Formula, System, Method, Remark, Result
"Pb-doped InP (F-43m, 3.1×10²⁰ cm⁻³, 1.56% of In sites substituted)", "neutral dopants in a periodic supercell, lattice constants fixed at the undoped r2SCAN+rVV10 values, without SOC", TASK on r²SCAN geometries, not checked against measurements, "theoretical first moment of the majority-spin Pb s-derived in-gap band, measured from the VBM 1.17 eV; theoretical bottom of the majority-spin Pb s level in the gap above the valence band edge 0.93 eV; theoretical highest energy of the majority-spin Pb s-like gap state above the top of the valence band 1.22 eV; occupation of the in-gap Pb s level in the majority-spin channel 98 %; Pb character of the majority-spin Pb s level in the band gap 28 %"
"Si-O hydrolysis in Si(NH2)2(OH)-OSiH3 (SiON cluster model, aqueous, NH3-assisted)", "microsolvated by 3 extra waters, 1 mol/L etchant, associative route", ωB97M-V/SMD//B3LYP-D4, "this method missed its lab check; probably overstates the barrier, as another protonated group would leave first", ΔG‡ at 25 °C (maximum rise in G from the reactants or any prior minimum) 73.0 kJ/mol; per-bond log10 TST rate (rate in s⁻¹) for 1 M etchant at T = 25 °C 0.0; base-10 logarithm of the second-order rate constant per bond in L/(mol·s) from the Eyring equation at 25 °C and infinite dilution 2.1
a shorted capacitor of monoclinic (P21/c) Hf0.5Zr0.5O2 (001) between Pt(110) electrodes, "8 cation planes thick, ordered alloy, clamped to the polar phase's lattice, twofold axis a along the polar phase's long axis, fcc Pt strained to fit the film, abrupt single-domain model, planes counted from an interface, mean of both sides", r²SCAN+rVV10, not checked against measurements; the electrode is strained by up to 5.7%; an electrode reconstructed, plane-resolved DOS at E = E_F in cation plane no. 1 0.043 per eV per cation; plane-resolved DOS at E = E_F in cation plane no. 2 0.0023 per eV per cation; plane-resolved DOS at E = E_F in cation plane no. 3 0.00015 per eV per cation; plane-resolved DOS at E = E_F in cation plane no. 4 7.6e-06 per eV per cation
CH4 on NH2-functionalized α-cristobalite SiO2(101) (4.9 NH2 per nm²), associative (non-dissociative) adsorption at 0.61 nm⁻², r²SCAN+rVV10, "the surface is metastable, as it has a lower form", closest nonbonded contact between adsorbate C and surface H 2.77 Å; maximum change in C–H bond length upon adsorption 0.002 Å
MoS2, "PKA on the Mo sublattice, 2H polytype, 6-fold S-coordinated, 150-atom supercell at 0 K, r2SCAN+rVV10 lattice constants, recoil along [1 -0.71 -0.29 -0.73], 24° from the nearest bond direction, impact parameter 1.0 Å to the S atom 2.2 Å ahead, single trajectory at a 20.6 eV recoil", r²SCAN molecular dynamics, -, PKA displacement magnitude Δr(t = 6.56 fs) 0.41 Å; PKA displacement magnitude Δr(t = 10.36 fs) 0.63 Å; PKA displacement magnitude Δr(t = 14.65 fs) 0.85 Å; PKA displacement magnitude Δr(t = 21.36 fs) 1.12 Å; PKA displacement magnitude Δr(t = 30.19 fs) 1.40 Å; PKA displacement magnitude Δr(t = 45.55 fs) 1.86 Å
aluminum substituted on an W site at the coincidence interface of tetragonal WSi2(110) with Si-terminated 3C-polytype SiC(111), "solute coverage 1 atom per 0.71 nm², 4:9 coincidence cell, 0.2° rotation, SiC strained -1.7% and -2.5%", DFT (r2SCAN), "not checked against measurements; an idealized interface, with no sites tried inside the SiC", "fracture-surface segregation energy of a substitutional solute relative to bulk WSi2, solute on the WSi2 side (negative if bound) -3.39 eV"
diffusion of the pair of substitutional Cl and a vacancy on Ni sites along the (110) twin boundary in MnP-type NiSi, -, DFT (r2SCAN), "not checked against measurements; may depend on the cell's width; the defect's lowest form includes an antisite, and might come apart", defect segregation energy with respect to bulk NiSi (negative = bound) -1.03 eV
nitrogen in-diffusion at Ru(10-11), "10.6 N/nm² (7/cell), weakest-bound adatom, surface → subsurface (≤ 2.15 Å deep), most stable site of each, rest on the surface", r²SCAN+rVV10 + harmonic transition-state theory on rescaled rev-vdW-DF2 geometries and vibrations, "not checked against measurements; metastable, as a structure with two adatoms bonded lies lower; the highest saddle may be that of a move along the surface", log10 k (k in s⁻¹) at 200 °C -3.4; log10 k (k in s⁻¹) at 300 °C -0.6; log10 k (k in s⁻¹) at 400 °C 1.4
amorphous InZnO_x (In/Zn = 5/1), "O atom (bonded to 3 In and 1 Zn; 3.02 Å from the defect) at an O vacancy holding one H (charge +1; as H on metal; the missing O was bonded to 2 In and 1 Zn; nearest metals Zn at 1.9 Å, In at 2.2 Å, In at 2.6 Å, Zn at 2.7 Å and In at 3.3 Å)", HSE06 on r²SCAN geometries, such values missed their lab check; a learned potential made the glass; includes a lasting rearrangement of the glass, ¹⁷O QCC (C_Q) 2.87 MHz
cubic In2O3, "ruthenium incorporated on the indium sublattice, In site of S6 symmetry, q = +2, 3 unpaired e⁻, no free-carrier scattering, n_d = 1×10²⁰ cm⁻³, T = 300 K, RTA", HSE06 (partly with r²SCAN force constants) + T-matrix and Boltzmann transport, the same calculation in r2SCAN missed its lab check on dopants that give free carriers; the defect's scattering is probably a little low; leaves out scattering by the defect's spin or reorientation; the change in the bonds probably reaches beyond the atoms calculated, cut-off frequency below which phonon modes account for 50% of the lattice heat conduction 1.5 THz; MFP at the 50% point of the phonon thermal conductivity accumulation function 130 nm
amorphous In-Ga-Zn oxide (In:Ga:Zn = 2:3:1), "O atom (bonded to 2 Ga and 1 Zn; 2.84 Å from the defect) at an O vacancy holding two H (charge +2; as one H on metal and a hydroxyl; the missing O was bonded to 1 In and 2 Ga; nearest metals Ga at 1.9 Å, In at 2.1 Å, Ga at 2.5 Å, In at 3.1 Å and Ga at 3.5 Å)", LAK on r²SCAN geometries, such values missed their lab check; a learned potential made the glass, ¹⁷O QCC (C_Q) 5.16 MHz
"hydroxylated monoclinic ZrO2(-111), with 4.5 bridging OH per nm²", "C atom (bonded to H, 2 C and Hf; one of 2 alike) of intact adsorbed HfCp(NMe2)3, coverage 0.75 per nm²", PBEsol ΔSCF on r²SCAN+rVV10 geometries, "not checked against measurements; partly dissociated, with a bond stretched by over 18%; at best metastable, as a reacted form is lower; a bond of the surface opens", "C 1s binding energy shift relative to C bonded to H, 2 C and Hf in gas-phase HfCp(NMe2)3 -1.56 eV"